Simulation summary

| Formula | Case | Functional | Remark | ¹³C hyperfine tensor eigenvalue with the smallest absolute value [MHz] | Intermediate-magnitude principal value of the ¹³C hyperfine tensor [MHz] | ¹³C hyperfine principal value Azz (largest in magnitude) [MHz] | Core-polarization contribution to the ¹³C isotropic hyperfine coupling constant [MHz] |
|---|---|---|---|---|---|---|---|
| 4H-silicon carbide | C self-interstitial paired with B incorporated on the C sublattice (C_{i}–B_{C}), 4H polytype, charge 0, spin 1/2, on the quasi-cubic site of C, about Cs symmetry, nucleus: C with 1 B at 1.39 Å and 2 Si at 1.77 Å, with the most spin | HSE06 | this charge is never the stable one | 16.9 | 17.7 | 152 | -51.7 |